First-principles data

* Hf₀.₅Zr₀.₅O₂:Mg (Pca2₁, 6.25% cation-site substitution, 3.12% of O sites vacant for charge balance), (111) film at +2% biaxial strain, one quasi-random Hf15Zr15Mg2O62 cell, single domain, axis 1 the long one and 3 along the polarization as counted from fluorite: LDA (remark: not checked against measurements) e33 -0.64 C m⁻², e31 -0.25 C m⁻², e32 -1.08 C m⁻², e15 0.14 C m⁻², e24 0.83 C m⁻²
* polar orthorhombic (Pca21) HfO₂ with Sr on 6.25% of the cation sites and compensating vacancies on 3.12% of the O sites, with the dopants filling adjacent cation planes in turn, normal to the polar phase's b axis, stress-free, Hf30Sr2O62 cell, single domain, axis 1 the long one and 3 along the polarization as counted from fluorite: PBEsol (remark: not checked against measurements) e33 -1.19 C m⁻², e31 -1.71 C m⁻², e32 -1.40 C m⁻², e15 -0.44 C m⁻², e24 0.45 C m⁻²
* polar orthorhombic (Pca21) Hf0.5Zr0.5O2, (011) film at +2% biaxial strain, one quasi-random Hf16Zr16O64 cell, single domain, axis 1 the long one and 3 along the polarization as counted from fluorite: r2SCAN (remark: not checked against measurements) e33 -1.77 C m⁻², e31 -3.46 C m⁻², e32 -2.15 C m⁻², e15 -0.64 C m⁻², e24 0.57 C m⁻²
* polar orthorhombic (Pca21) ZrO2 with Ca on 3.12% of the cation sites, compensating vacancies on 1.56% of the O sites and uncompensated vacancies on 3.12% of the O sites, stress-free, one quasi-random Zr31CaO61 cell, single domain, axis 1 the long one and 3 along the polarization as counted from fluorite: r2SCAN+rVV10 (remark: not checked against measurements) e33 -1.86 C m⁻², e31 -1.08 C m⁻², e32 -1.74 C m⁻², e15 -0.12 C m⁻², e24 0.69 C m⁻²
* polar orthorhombic (Pca21) ZrO2 with Mg on 3.12% of the cation sites and compensating vacancies on 1.56% of the O sites, (111) film at +2% biaxial strain, one quasi-random Zr31MgO63 cell, single domain, axis 1 the long one and 3 along the polarization as counted from fluorite: PBEsol (remark: not checked against measurements) e33 -1.21 C m⁻², e31 -1.97 C m⁻², e32 -1.86 C m⁻², e15 -0.31 C m⁻², e24 0.85 C m⁻²
* wurtzite Al₀.₆₇Sc₀.₃₃N with 2.08% Zn and 2.08% Si on the cation sublattice, stress-free, one quasi-random Al30Sc16SiZnN48 cell, single domain: PBEsol (remark: not checked against measurements) e33 2.69 C m⁻², e31 -0.76 C m⁻², e15 -0.26 C m⁻², clamped-film piezoelectric coefficient e31,f -2.65 C m⁻²
* wurtzite AlN with Ge on 18.8% of the cation sites and compensating vacancies on 6.25% of the cation sites, stress-free, one quasi-random Al36Ge9N48 cell, single domain: HSE06 (remark: not checked against measurements) e33 1.49 C m⁻², e31 -0.61 C m⁻², e15 -0.31 C m⁻², clamped-film piezoelectric coefficient e31,f -1.04 C m⁻²
* polar orthorhombic (Pca21) HfO₂, (111) film at -2% biaxial strain, single domain, axis 1 the long one and 3 along the polarization as counted from fluorite: r2SCAN (remark: not checked against measurements) e33 -1.55 C m⁻², e31 -1.35 C m⁻², e32 -1.50 C m⁻², e15 -0.17 C m⁻², e24 0.69 C m⁻²
* wurtzite GaN with 16.7% Mg and 8.33% Nb on the cation sublattice, stress-free, one quasi-random Ga36Mg8Nb4N48 cell, single domain: r2SCAN (remark: not checked against measurements) e33 1.00 C m⁻², e31 -0.37 C m⁻², e15 -0.24 C m⁻², clamped-film piezoelectric coefficient e31,f -0.69 C m⁻²
* wurtzite GaN with 4.17% Zn and 4.17% Zr on the cation sublattice, stress-free, one quasi-random Ga44Zn2Zr2N48 cell, single domain: LDA (remark: not checked against measurements) e33 0.94 C m⁻², e31 -0.48 C m⁻², e15 -0.32 C m⁻², clamped-film piezoelectric coefficient e31,f -0.75 C m⁻²
* wurtzite-structure ZnO with 2.08% cation-site occupancy by silicon and 2.08% charge-compensating metal-site vacancies, stress-free, one quasi-random Zn46SiO48 cell, single domain: HSE06 (remark: not checked against measurements) e33 1.14 C m⁻², e31 -0.56 C m⁻², e15 -0.42 C m⁻², clamped-film piezoelectric coefficient e31,f -1.09 C m⁻²
* polar orthorhombic (Pca21) Hf0.5Zr0.5O2 with Te on 6.25% of the cation sites, stress-free, one quasi-random Hf15Zr15Te2O64 cell, single domain, axis 1 the long one and 3 along the polarization as counted from fluorite: LDA (remark: not checked against measurements) e33 -1.28 C m⁻², e31 -1.31 C m⁻², e32 -1.33 C m⁻², e15 -0.22 C m⁻², e24 0.68 C m⁻²
* GaN (wurtzite), Gd content 33.3% of cation sites, (0001) film at -1% biaxial strain, one quasi-random Ga32Gd16N48 cell, single domain: r2SCAN+rVV10 (remark: not checked against measurements) e33 1.32 C m⁻², e31 -0.73 C m⁻², e15 -0.48 C m⁻², clamped-film piezoelectric coefficient e31,f -1.40 C m⁻²
* Hf₀.₅Zr₀.₅O₂:Sc (Pca2₁, 12.5% cation-site substitution, 3.12% of O sites vacant for charge balance), (001) film at -2% biaxial strain, one quasi-random Hf14Zr14Sc4O62 cell, single domain, axis 1 the long one and 3 along the polarization as counted from fluorite: r2SCAN+rVV10 (remark: not checked against measurements; the polar phase is strongly distorted; functionals disagree widely) e33 0.85 C m⁻²
* S-doped wurtzite ZnO (2.08% anion substitution), stress-free, Zn48O47S cell, single domain: PBEsol (remark: not checked against measurements) e33 1.23 C m⁻², e31 -0.63 C m⁻², e15 -0.49 C m⁻², clamped-film piezoelectric coefficient e31,f -1.25 C m⁻²
* wurtzite GaN with 12.5% Mg and 12.5% Hf on the cation sublattice, stress-free, one quasi-random Ga36Mg6Hf6N48 cell, single domain: PBEsol (remark: not checked against measurements) e33 1.48 C m⁻², e31 -0.53 C m⁻², e15 -0.26 C m⁻², clamped-film piezoelectric coefficient e31,f -1.14 C m⁻²